Relaxed structures from a DFT study of Mg at the coincidence interface of W(001) with TiN(001)

They can include metastable forms and reference structures, such as a clean host or a free molecule. Learned potentials proposed many of the starting structures, and made any amorphous part.

A periodic cell (MgN36Ti36W70), relaxed in r2SCAN with the first 26 atoms held:
143
Lattice="6.3378 6.3378 0 -6.3378 6.3378 0 -0.3245 -0.1591 23.2528" pbc="T T T"
N -2.118 2.062 18.87
N -2.119 6.201 18.91
Ti 0.068 2.067 19.05
Ti -2.116 4.141 18.964
Ti 2.026 4.206 18.97
Ti -4.272 6.193 19.004
Ti 0.036 6.19 19.003
Ti 2.041 8.398 19.037
Ti 0.068 10.536 18.996
N -4.201 4.13 19.093
N -0.037 4.132 19.072
Ti 4.22 6.175 19.131
N -6.37 6.317 19.1
N 2.133 6.314 19.102
N -4.193 8.297 19.132
N -0.04 8.288 19.119
Ti -2.117 8.389 19.137
N -2.12 10.441 19.359
W -0.519 0.673 21.23
W -3.765 3.986 21.232
W -0.496 3.985 21.228
W 2.596 7.008 21.234
W -3.68 7.329 21.275
W -0.574 7.338 21.261
W 2.849 3.907 21.353
W -0.785 10.265 21.368
W -0.219 0.975 1.124
W -3.382 4.135 1.114
W -0.235 4.134 1.116
W 2.93 4.138 1.148
W -3.402 7.286 1.141
W -0.213 7.287 1.13
W 2.94 7.314 1.13
W -0.211 10.477 1.157
W 1.354 2.548 2.699
W -1.809 2.553 2.678
W -4.975 5.718 2.7
W -1.81 5.713 2.682
W 1.358 5.719 2.698
W 4.528 5.727 2.715
W -1.81 8.884 2.731
W 1.366 8.887 2.7
W -0.226 0.963 4.277
W -3.396 4.133 4.273
W -0.223 4.134 4.28
W 2.946 4.133 4.284
W -3.396 7.3 4.299
W -0.224 7.305 4.279
W 2.943 7.304 4.296
W -0.226 10.472 4.31
W -1.809 2.546 5.845
W -1.809 5.722 5.844
W 1.365 2.546 5.86
W -4.988 5.715 5.865
W 1.365 5.722 5.86
W 4.527 5.713 5.879
W -1.81 8.893 5.885
W 1.351 8.891 5.865
W -0.225 0.961 7.426
W -3.392 4.134 7.419
W -0.208 4.134 7.427
W 2.946 4.134 7.434
W -0.224 7.306 7.427
W -3.403 7.3 7.462
W 2.935 7.306 7.462
W -0.237 10.47 7.497
W -1.773 2.581 8.986
W -4.969 5.718 9.028
W -1.774 5.687 8.984
W 1.369 8.887 9.03
W 1.333 2.566 9.058
W 1.333 5.7 9.057
W 4.489 5.759 9.053
W -1.848 8.844 9.057
W -0.282 1.178 10.53
W -3.046 4.136 10.53
W 2.815 4.132 10.519
W -0.281 7.086 10.531
W -3.463 7.133 10.581
W 2.88 7.467 10.581
Mg -0.223 10.472 10.641
N -2.178 4.133 12.524
N -0.041 1.974 12.557
Ti -0.022 4.132 12.567
N 2.147 4.131 12.597
N -0.041 6.29 12.561
Ti -2.095 2.058 12.68
Ti -2.096 6.209 12.687
Ti 2.035 6.178 12.694
N -4.186 6.315 12.675
N 2.152 8.288 12.674
Ti -4.304 8.423 12.693
N -0.016 10.468 12.721
Ti -4.303 4.128 12.808
Ti -6.302 6.183 12.826
N 4.248 6.205 12.825
N -2.088 8.396 12.837
Ti 0.035 8.417 12.824
Ti -2.07 10.469 12.854
Ti -0.008 2.018 14.734
Ti -2.128 4.131 14.717
N -0.01 4.132 14.688
Ti -0.01 6.246 14.746
N -2.11 2.032 14.783
N -4.224 4.133 14.824
Ti 2.104 4.133 14.8
N -2.11 6.232 14.788
N 2.099 6.237 14.822
Ti -4.19 6.282 14.79
Ti 4.191 6.287 14.798
Ti -2.147 8.319 14.806
Ti 2.147 8.321 14.783
N -4.24 8.367 14.826
N -6.34 6.255 14.856
N -0.003 8.351 14.859
N -2.12 10.471 14.886
Ti -0.004 10.471 14.912
N 0.007 2.03 16.91
Ti -4.208 4.12 16.901
N -2.111 4.133 16.875
Ti -0.021 4.12 16.877
N 2.104 4.132 16.917
N -0.004 6.24 16.898
N -4.229 6.252 16.918
N 2.099 8.355 16.927
Ti -2.106 1.987 16.963
N 4.221 6.228 16.974
Ti -6.369 6.285 16.953
Ti -2.112 6.291 16.951
Ti 2.131 6.267 16.969
Ti -0.039 8.34 16.969
Ti -4.203 8.361 16.99
N -2.118 8.375 16.986
Ti -2.128 10.461 17.01
N -0.008 10.469 16.974
W -2.131 2.384 22.721
W -2.13 5.564 22.724
W 1.026 5.551 22.748
W 1.019 2.394 22.764
W -5.29 5.551 22.75
W 4.203 5.59 22.837
W 1.055 8.735 22.763
W -2.132 8.703 22.901

A periodic cell (MgN36Ti36W70), relaxed in r2SCAN with the first 26 atoms held:
143
Lattice="6.3378 6.3378 0 -6.3378 6.3378 0 -0.3245 -0.1591 23.2528" pbc="T T T"
N -2.118 2.062 18.87
N -2.119 6.201 18.91
Ti 0.068 2.067 19.05
Ti -2.116 4.141 18.964
Ti 2.026 4.206 18.97
Ti -4.272 6.193 19.004
Ti 0.036 6.19 19.003
Ti 2.041 8.398 19.037
Ti 0.068 10.536 18.996
N -4.201 4.13 19.093
N -0.037 4.132 19.072
Ti 4.22 6.175 19.131
N -6.37 6.317 19.1
N 2.133 6.314 19.102
N -4.193 8.297 19.132
N -0.04 8.288 19.119
Ti -2.117 8.389 19.137
N -2.12 10.441 19.359
W -0.519 0.673 21.23
W -3.765 3.986 21.232
W -0.496 3.985 21.228
W 2.596 7.008 21.234
W -3.68 7.329 21.275
W -0.574 7.338 21.261
W 2.849 3.907 21.353
W -0.785 10.265 21.368
W -0.223 0.988 1.125
W -3.386 4.148 1.118
W -0.237 4.148 1.114
W 2.928 4.152 1.149
W -3.405 7.299 1.136
W -0.215 7.302 1.135
W 2.938 7.328 1.128
W -0.214 10.491 1.154
W -1.813 2.572 2.675
W 1.35 2.567 2.704
W -4.98 5.738 2.702
W -1.813 5.732 2.683
W 1.354 5.739 2.694
W 4.524 5.746 2.721
W -1.814 8.904 2.732
W 1.362 8.907 2.701
W -0.23 0.99 4.276
W -3.4 4.161 4.281
W -0.228 4.158 4.268
W 2.939 4.159 4.285
W -3.403 7.328 4.284
W -0.23 7.33 4.286
W 2.937 7.332 4.293
W -0.231 10.498 4.295
W -1.814 2.577 5.839
W -1.813 5.749 5.847
W 1.366 2.57 5.887
W -4.991 5.744 5.876
W 1.359 5.752 5.851
W 4.519 5.751 5.893
W -1.813 8.922 5.893
W 1.35 8.92 5.877
W -0.244 0.989 7.423
W -3.409 4.159 7.439
W -0.243 4.195 7.386
W 2.946 4.182 7.432
W -3.379 7.309 7.44
W -0.218 7.35 7.443
W -0.238 10.506 7.447
W 2.923 7.351 7.466
W -1.788 2.593 8.983
W -1.773 5.723 8.962
W 1.355 5.743 9.031
Mg 1.321 2.621 9.091
W -4.99 5.784 9.074
W 4.5 5.778 9.094
W -1.863 8.912 9.088
W 1.319 8.97 9.083
W -0.259 10.548 10.548
W -0.365 1.097 10.583
W -3.045 4.199 10.554
W 2.905 4.254 10.579
W -0.28 7.086 10.559
W -3.347 7.163 10.586
W 2.848 7.507 10.578
N -2.173 4.115 12.533
N -0.033 1.952 12.554
Ti -0.026 4.119 12.617
N 2.141 4.11 12.601
N -0.032 6.271 12.557
Ti -2.086 2.03 12.681
Ti -2.085 6.183 12.708
Ti 2.059 6.16 12.686
N -4.186 6.297 12.683
N 2.16 8.265 12.671
Ti -4.3 8.401 12.709
N -0.011 10.447 12.692
Ti -4.303 4.081 12.78
Ti -6.309 6.154 12.799
N -2.112 8.352 12.811
Ti 0.036 8.402 12.78
Ti -2.062 10.441 12.811
N 4.257 6.177 12.88
Ti -0.01 2.005 14.746
Ti -2.129 4.118 14.731
N -0.008 4.118 14.699
Ti -0.009 6.234 14.747
N -2.113 2.017 14.789
N -4.227 4.116 14.816
Ti 2.113 4.125 14.81
N -2.112 6.22 14.799
N 2.098 6.225 14.825
Ti -4.188 6.26 14.789
Ti 4.195 6.262 14.802
Ti -2.147 8.307 14.795
N -0.004 8.337 14.845
Ti 2.144 8.305 14.778
N -4.24 8.353 14.826
N -6.337 6.239 14.862
N -2.12 10.451 14.89
Ti -0.012 10.454 14.86
N 0.007 2.02 16.913
Ti -4.216 4.113 16.906
N -2.115 4.126 16.878
Ti -0.021 4.114 16.863
N 2.106 4.125 16.919
N -4.231 6.242 16.918
N -0.002 6.237 16.898
Ti -2.113 6.288 16.948
N 2.099 8.348 16.922
Ti -2.108 1.979 16.966
N 4.222 6.219 16.982
Ti -6.368 6.273 16.967
Ti 2.132 6.263 16.975
Ti -0.041 8.338 16.975
Ti -4.201 8.351 16.98
N -2.116 8.369 16.983
Ti -2.12 10.451 17.02
N -0.008 10.462 16.95
W -2.133 2.392 22.717
W -2.132 5.571 22.725
W 1.022 5.559 22.745
W 1.018 2.4 22.764
W -5.291 5.557 22.752
W 4.2 5.597 22.839
W 1.052 8.741 22.763
W -2.133 8.71 22.901

A periodic cell (MgN36Ti36W71), relaxed in r2SCAN with the first 26 atoms held:
144
Lattice="6.3378 6.3378 0 -6.3378 6.3378 0 -0.3245 -0.1591 23.2528" pbc="T T T"
N -2.118 2.062 18.87
N -2.119 6.201 18.91
Ti 0.068 2.067 19.05
Ti -2.116 4.141 18.964
Ti 2.026 4.206 18.97
Ti -4.272 6.193 19.004
Ti 0.036 6.19 19.003
Ti 2.041 8.398 19.037
Ti 0.068 10.536 18.996
N -4.201 4.13 19.093
N -0.037 4.132 19.072
Ti 4.22 6.175 19.131
N -6.37 6.317 19.1
N 2.133 6.314 19.102
N -4.193 8.297 19.132
N -0.04 8.288 19.119
Ti -2.117 8.389 19.137
N -2.12 10.441 19.359
W -0.519 0.673 21.23
W -3.765 3.986 21.232
W -0.496 3.985 21.228
W 2.596 7.008 21.234
W -3.68 7.329 21.275
W -0.574 7.338 21.261
W 2.849 3.907 21.353
W -0.785 10.265 21.368
W -0.229 0.975 1.113
W -3.392 4.135 1.103
W -0.244 4.134 1.104
W 2.921 4.138 1.137
W -3.412 7.287 1.123
W -0.222 7.287 1.121
W 2.931 7.314 1.114
W -0.221 10.477 1.14
W 1.34 2.548 2.678
W -1.823 2.554 2.657
W -4.989 5.718 2.684
W -1.824 5.712 2.661
W 1.344 5.719 2.676
W 4.515 5.726 2.7
W -1.823 8.884 2.716
W 1.352 8.887 2.683
W -0.243 0.964 4.258
W -3.412 4.133 4.253
W -0.241 4.134 4.26
W 2.927 4.134 4.266
W -3.414 7.3 4.268
W -0.241 7.303 4.261
W 2.926 7.305 4.265
W -0.243 10.472 4.271
W -1.831 2.547 5.814
W 1.341 2.548 5.83
W -5.007 5.716 5.849
W -1.831 5.721 5.815
W 1.341 5.72 5.829
W 1.331 8.888 5.848
W 4.504 5.715 5.864
W -1.834 8.89 5.869
W -0.25 0.951 7.403
W -3.428 4.134 7.389
W -0.238 4.134 7.405
W 2.928 4.133 7.408
W -3.427 7.303 7.412
W -0.25 7.316 7.404
W 2.911 7.303 7.412
W -0.262 10.47 7.421
W -1.854 2.529 8.931
W -1.855 5.738 8.931
W 1.358 2.514 8.991
W -5.029 5.693 9.043
W 1.357 5.753 8.99
W 1.309 8.913 9.043
W 4.491 5.722 9.07
W -1.848 8.882 9.072
Mg -0.287 4.134 10.346
W -0.317 1.133 10.512
W -3.174 4.132 10.466
W 2.8 4.134 10.516
W -0.317 7.132 10.512
W -0.249 10.471 10.536
W -3.479 7.151 10.555
W 2.862 7.453 10.555
N -2.149 4.133 12.53
N -0.029 1.983 12.59
N 2.149 4.131 12.642
N -0.029 6.282 12.594
Ti -2.087 2.07 12.667
Ti -2.088 6.197 12.672
Ti 2.046 6.184 12.71
N -4.176 6.316 12.67
N 2.162 8.289 12.669
Ti -4.293 8.418 12.708
N -0.006 10.47 12.693
Ti -4.287 4.133 12.783
Ti -6.288 6.19 12.775
N 4.249 6.205 12.845
Ti 0.052 8.411 12.771
Ti -2.072 10.468 12.794
Ti 0.02 4.133 12.882
N -2.088 8.395 12.852
N -2.108 2.031 14.788
Ti -0.006 1.995 14.776
N -4.226 4.133 14.817
Ti -2.142 4.132 14.756
N 0 4.133 14.822
Ti 2.146 4.132 14.847
N -2.108 6.233 14.793
N 2.11 6.242 14.834
Ti -4.185 6.276 14.797
Ti -0.009 6.272 14.787
Ti 4.205 6.286 14.789
Ti -2.133 8.321 14.796
Ti 2.151 8.328 14.788
N -4.229 8.363 14.839
N -6.335 6.248 14.85
N 0.003 8.357 14.852
N -2.109 10.47 14.882
Ti -0.009 10.468 14.865
N 0.011 2.022 16.927
Ti -4.215 4.119 16.911
N -2.117 4.133 16.89
Ti -0.02 4.119 16.873
N 2.115 4.132 16.937
N -4.226 6.25 16.917
N 0.001 6.249 16.915
N 2.102 8.358 16.925
Ti -2.106 1.981 16.969
N 4.226 6.226 16.977
Ti -6.369 6.277 16.972
Ti -2.111 6.299 16.959
Ti 2.141 6.275 16.973
Ti -0.039 8.35 16.988
Ti -4.194 8.355 16.995
N -2.113 8.378 16.989
Ti -2.109 10.461 17.031
N -0.003 10.471 16.951
W -2.136 2.385 22.709
W -5.294 5.55 22.744
W -2.134 5.563 22.712
W 1.019 5.551 22.736
W 1.013 2.394 22.753
W 4.197 5.591 22.83
W 1.05 8.734 22.757
W -2.137 8.702 22.893

A slab (MgN36Ti36W70), relaxed in r2SCAN with the first 26 atoms held:
143
Lattice="6.3378 6.3378 0 -6.3378 6.3378 0 0 0 34.14" pbc="T T F"
N 4.22 8.4 12.74
Ti -2.116 4.141 12.835
Ti 2.026 4.206 12.84
N -2.119 6.201 12.781
Ti 0.068 2.067 12.921
N -0.037 4.132 12.942
Ti -4.272 6.193 12.874
Ti 0.036 6.19 12.873
Ti 2.041 8.398 12.907
Ti 0.068 10.536 12.866
Ti 4.22 6.175 13.001
N 2.133 6.314 12.973
N 6.306 6.317 12.971
N -4.193 8.297 13.003
N -0.04 8.288 12.989
Ti -2.117 8.389 13.007
N 2.137 10.468 12.963
N -2.12 10.441 13.229
W -0.519 0.673 15.1
W -3.765 3.986 15.102
W -0.496 3.985 15.098
W 2.596 7.008 15.104
W -3.68 7.329 15.145
W -0.574 7.338 15.132
W 2.849 3.907 15.223
W -0.785 10.265 15.238
N -0.006 2.019 6.5
N -2.118 4.13 6.495
N 2.115 4.128 6.528
N -4.228 6.247 6.506
N -0.008 6.248 6.504
N 4.22 6.244 6.501
N -2.118 8.356 6.508
N 2.108 8.357 6.502
N -0.013 10.467 6.53
Ti 4.22 8.356 6.645
Ti -0.006 4.13 6.667
Ti -2.119 6.244 6.653
Ti 2.111 6.244 6.678
Ti -4.227 8.355 6.68
Ti -0.009 8.356 6.681
Ti -2.118 10.469 6.691
Ti 2.108 10.469 6.669
Ti -0.009 12.582 6.679
N -2.118 6.246 8.645
N 4.22 8.355 8.639
Ti 0.002 2.018 8.665
Ti -2.119 4.134 8.656
N -0.006 4.129 8.655
Ti 2.105 4.136 8.713
Ti -4.238 6.241 8.677
Ti 0.003 6.241 8.674
N 2.113 6.247 8.68
Ti 4.22 6.242 8.66
N -4.227 8.359 8.685
Ti -2.118 8.358 8.668
N -0.009 8.359 8.684
Ti 2.1 8.357 8.668
N -2.117 10.47 8.699
Ti -0.003 10.473 8.714
N 2.107 10.468 8.659
N -0.01 12.584 8.683
Ti -0.018 4.121 10.746
N 0.006 2.023 10.804
N -2.119 4.133 10.767
N 2.114 4.132 10.808
N -4.233 6.245 10.794
N -0.003 6.246 10.79
N 4.22 6.23 10.835
Ti -2.118 6.288 10.802
Ti 2.136 6.277 10.796
Ti -4.198 8.348 10.82
Ti -0.041 8.346 10.816
Ti 4.224 8.325 10.817
N -2.118 8.373 10.848
N 2.097 8.361 10.803
Ti -2.116 10.46 10.843
N -0.012 10.47 10.82
Ti 2.116 10.46 10.755
Ti -0.034 12.614 10.8
W -2.131 2.386 16.594
W 1.018 2.395 16.637
W -5.287 5.554 16.622
W -2.129 5.564 16.6
W 1.024 5.551 16.621
W 1.054 8.735 16.64
W 4.202 5.59 16.713
W -2.132 8.704 16.779
W -3.707 3.974 18.245
W -0.558 3.975 18.249
W -0.545 0.815 18.255
W 2.606 3.98 18.276
W -3.726 7.127 18.27
W -0.537 7.128 18.26
W 2.615 7.153 18.26
W -0.535 10.317 18.288
W -2.135 2.392 19.812
W 1.028 2.387 19.832
W -5.3 5.557 19.827
W -2.134 5.551 19.82
W 1.034 5.559 19.833
W 4.205 5.566 19.848
W 1.042 8.726 19.833
W -2.132 8.725 19.865
W -0.551 0.804 21.41
W -3.719 3.972 21.409
W -0.549 3.973 21.428
W 2.62 3.972 21.417
W -3.719 7.141 21.436
W -0.548 7.14 21.412
W 2.619 7.143 21.421
W -0.549 10.311 21.43
W -2.132 2.389 22.986
W 1.034 2.387 22.999
W -5.299 5.56 22.988
W -2.134 5.556 22.997
W 1.028 5.55 23.005
W 4.2 5.554 23.007
W -2.141 8.718 23.018
W 1.032 8.721 23.003
W -0.547 0.816 24.559
W -3.706 3.975 24.559
W -0.54 3.981 24.617
W 2.596 3.956 24.556
W -0.564 7.116 24.555
W 2.614 7.137 24.588
W -3.702 7.157 24.631
W -0.551 10.307 24.582
W -2.12 2.402 26.139
W -5.285 5.575 26.109
W 1.033 2.411 26.185
W 4.167 5.521 26.174
W -2.11 5.556 26.185
W 1.032 5.554 26.212
W -2.128 8.731 26.218
W 0.999 8.688 26.173
W 2.617 3.951 27.567
W 5.656 6.986 27.594
W -0.568 7.139 27.568
W 2.802 7.326 27.621
W 2.465 10.177 27.594
W -0.314 10.545 27.64
Mg -3.753 7.106 28.038

A slab (MgN36Ti36W71), relaxed in r2SCAN with the first 26 atoms held:
144
Lattice="6.3378 6.3378 0 -6.3378 6.3378 0 0 0 34.14" pbc="T T F"
N 4.22 8.4 12.74
Ti -2.116 4.141 12.835
Ti 2.026 4.206 12.84
N -2.119 6.201 12.781
Ti 0.068 2.067 12.921
N -0.037 4.132 12.942
Ti -4.272 6.193 12.874
Ti 0.036 6.19 12.873
Ti 2.041 8.398 12.907
Ti 0.068 10.536 12.866
Ti 4.22 6.175 13.001
N 2.133 6.314 12.973
N 6.306 6.317 12.971
N -4.193 8.297 13.003
N -0.04 8.288 12.989
Ti -2.117 8.389 13.007
N 2.137 10.468 12.963
N -2.12 10.441 13.229
W -0.519 0.673 15.1
W -3.765 3.986 15.102
W -0.496 3.985 15.098
W 2.596 7.008 15.104
W -3.68 7.329 15.145
W -0.574 7.338 15.132
W 2.849 3.907 15.223
W -0.785 10.265 15.238
N -0.006 2.019 6.5
N -2.118 4.13 6.495
N 2.115 4.129 6.528
N -4.228 6.247 6.506
N -0.008 6.248 6.504
N 4.22 6.244 6.501
N -2.118 8.356 6.508
N 2.108 8.356 6.502
N -0.012 10.467 6.529
Ti 4.22 8.356 6.645
Ti -0.006 4.13 6.667
Ti -2.119 6.244 6.652
Ti 2.111 6.244 6.678
Ti -4.226 8.356 6.68
Ti -0.009 8.356 6.68
Ti -2.117 10.471 6.69
Ti 2.108 10.469 6.669
Ti -0.008 12.583 6.679
N -2.118 6.246 8.644
N 4.22 8.356 8.639
Ti 0.002 2.018 8.665
Ti -2.118 4.133 8.656
N -0.006 4.13 8.655
Ti 2.104 4.136 8.713
Ti -4.239 6.241 8.677
Ti 0.002 6.241 8.674
N 2.113 6.247 8.68
Ti 4.221 6.242 8.66
N -4.227 8.359 8.685
Ti -2.117 8.359 8.667
N -0.009 8.359 8.684
Ti 2.1 8.357 8.668
N -2.117 10.47 8.699
Ti -0.003 10.474 8.714
N 2.108 10.468 8.659
N -0.01 12.584 8.683
Ti -0.018 4.121 10.746
N 0.006 2.023 10.804
N -2.119 4.133 10.767
N 2.114 4.132 10.808
N -4.233 6.245 10.794
N -0.003 6.246 10.79
N 4.22 6.23 10.835
Ti -2.118 6.288 10.802
Ti 2.135 6.277 10.796
Ti -4.198 8.348 10.82
Ti -0.041 8.347 10.816
Ti 4.224 8.324 10.817
N -2.118 8.374 10.847
N 2.097 8.361 10.803
Ti -2.115 10.46 10.844
N -0.012 10.47 10.819
Ti 2.116 10.46 10.755
Ti -0.033 12.614 10.8
W -2.131 2.386 16.592
W 1.019 2.396 16.637
W -5.287 5.553 16.623
W -2.129 5.565 16.599
W 1.024 5.552 16.619
W 1.055 8.735 16.637
W 4.203 5.592 16.712
W -2.131 8.706 16.778
W -3.706 3.978 18.246
W -0.558 3.976 18.248
W -0.543 0.817 18.257
W 2.607 3.981 18.277
W -3.725 7.129 18.265
W -0.537 7.13 18.261
W 2.617 7.156 18.26
W -0.533 10.32 18.283
W -2.132 2.396 19.809
W 1.031 2.391 19.831
W -5.298 5.561 19.831
W -2.132 5.555 19.818
W 1.035 5.562 19.831
W 4.207 5.569 19.847
W 1.044 8.73 19.831
W -2.13 8.729 19.865
W -0.548 0.809 21.416
W -3.715 3.976 21.415
W -0.548 3.977 21.426
W 2.621 3.977 21.418
W -3.714 7.147 21.419
W -0.546 7.145 21.413
W 2.622 7.148 21.427
W -0.545 10.317 21.424
W -2.13 2.393 22.987
W 1.034 2.396 23.003
W -5.298 5.564 23.005
W -2.127 5.558 23
W 1.032 5.557 23.008
W 4.204 5.561 23.009
W -2.132 8.73 23.015
W 1.037 8.727 23.003
W -0.549 0.812 24.576
W -3.712 3.975 24.575
W -0.541 3.982 24.615
W 2.607 3.966 24.56
W -0.557 7.13 24.559
W 2.62 7.143 24.593
W -3.698 7.162 24.567
W -0.544 10.318 24.577
W -2.116 2.408 26.127
W 1.06 2.384 26.199
W 4.177 5.522 26.176
W -5.267 5.596 26.176
W -2.138 5.584 26.196
W 1.035 5.558 26.221
W -2.123 8.741 26.216
W 0.999 8.702 26.172
W 2.571 3.948 27.581
W 5.59 6.978 27.643
W -0.575 7.101 27.579
W -3.646 7.205 27.591
W 2.45 10.12 27.642
W 2.836 7.364 27.671
W -0.345 10.51 27.651
Mg -0.6 3.927 28.057

A slab (MgN36Ti36W70), relaxed in r2SCAN with the first 26 atoms held:
143
Lattice="6.3378 6.3378 0 -6.3378 6.3378 0 0 0 34.14" pbc="T T F"
N 4.22 8.4 12.74
Ti -2.116 4.141 12.835
Ti 2.026 4.206 12.84
N -2.119 6.201 12.781
Ti 0.068 2.067 12.921
N -0.037 4.132 12.942
Ti -4.272 6.193 12.874
Ti 0.036 6.19 12.873
Ti 2.041 8.398 12.907
Ti 0.068 10.536 12.866
Ti 4.22 6.175 13.001
N 2.133 6.314 12.973
N 6.306 6.317 12.971
N -4.193 8.297 13.003
N -0.04 8.288 12.989
Ti -2.117 8.389 13.007
N 2.137 10.468 12.963
N -2.12 10.441 13.229
W -0.519 0.673 15.1
W -3.765 3.986 15.102
W -0.496 3.985 15.098
W 2.596 7.008 15.104
W -3.68 7.329 15.145
W -0.574 7.338 15.132
W 2.849 3.907 15.223
W -0.785 10.265 15.238
N -0.006 2.019 6.5
N -2.118 4.13 6.495
N 2.115 4.128 6.529
N -4.228 6.247 6.506
N -0.008 6.248 6.504
N 4.22 6.244 6.501
N -2.118 8.356 6.508
N 2.109 8.357 6.502
N -0.013 10.467 6.53
Ti 4.22 8.357 6.645
Ti -0.005 4.13 6.668
Ti -2.119 6.245 6.653
Ti 2.112 6.245 6.678
Ti -4.228 8.355 6.68
Ti -0.008 8.356 6.681
Ti -2.118 10.468 6.691
Ti 2.108 10.469 6.669
Ti -0.01 12.582 6.679
N -2.118 6.246 8.645
N 4.22 8.356 8.639
Ti 0.002 2.017 8.665
Ti -2.118 4.134 8.656
N -0.006 4.13 8.655
Ti 2.104 4.137 8.713
Ti -4.238 6.241 8.677
Ti 0.003 6.241 8.675
N 2.113 6.247 8.68
Ti 4.22 6.242 8.66
N -4.227 8.359 8.685
Ti -2.118 8.358 8.668
N -0.009 8.359 8.684
Ti 2.101 8.357 8.668
N -2.117 10.47 8.699
Ti -0.002 10.474 8.714
N 2.108 10.468 8.659
N -0.01 12.584 8.683
Ti -0.018 4.121 10.746
N 0.006 2.024 10.804
N -2.119 4.133 10.767
N 2.114 4.132 10.808
N -4.233 6.245 10.794
N -0.003 6.246 10.79
N 4.22 6.23 10.835
Ti -2.118 6.288 10.802
Ti 2.136 6.277 10.796
Ti -4.198 8.348 10.82
Ti -0.041 8.346 10.816
Ti 4.224 8.325 10.817
N -2.118 8.373 10.847
N 2.097 8.361 10.803
Ti -2.116 10.459 10.844
N -0.012 10.47 10.82
Ti 2.116 10.46 10.755
Ti -0.034 12.614 10.801
W -2.13 2.384 16.595
W 1.018 2.395 16.638
W -5.288 5.553 16.626
W -2.129 5.563 16.598
W 1.024 5.552 16.619
W 1.055 8.734 16.635
W 4.201 5.591 16.713
W -2.131 8.705 16.779
W -3.708 3.978 18.245
W -0.559 3.976 18.249
W -0.543 0.816 18.253
W 2.606 3.979 18.276
W -3.727 7.129 18.268
W -0.538 7.13 18.262
W 2.616 7.155 18.262
W -0.535 10.319 18.286
W -2.134 2.396 19.814
W 1.031 2.389 19.834
W -5.299 5.56 19.833
W -2.134 5.555 19.816
W 1.033 5.561 19.83
W 1.041 8.73 19.827
W 4.206 5.566 19.85
W -2.133 8.727 19.864
W -0.55 0.808 21.409
W -3.719 3.977 21.408
W -0.55 3.975 21.428
W 2.619 3.977 21.417
W -3.72 7.144 21.423
W -0.55 7.144 21.412
W 2.62 7.146 21.434
W -0.549 10.314 21.429
W -2.134 2.391 22.996
W 1.028 2.399 23.006
W -5.306 5.564 23.004
W -2.133 5.559 22.985
W 1.034 5.56 22.998
W 4.196 5.568 23.013
W -2.137 8.732 23.013
W 1.038 8.726 22.986
W -0.565 0.831 24.555
W -3.707 3.972 24.558
W -0.541 3.966 24.62
W 2.596 3.992 24.556
W -3.724 7.148 24.587
W -0.547 7.132 24.559
W 2.634 7.129 24.632
W -0.552 10.315 24.581
W -2.122 5.545 26.141
W 1.052 8.711 26.106
W -2.111 2.391 26.184
W 1.031 2.393 26.213
W 1.033 5.537 26.184
W -5.341 5.597 26.172
W 4.211 5.554 26.218
W -2.172 8.765 26.174
W -0.571 0.81 27.567
W 2.617 3.999 27.566
W -3.875 4.108 27.593
W -3.541 6.961 27.619
W -0.683 7.3 27.594
W -0.315 10.076 27.644
Mg 2.583 7.179 28.038
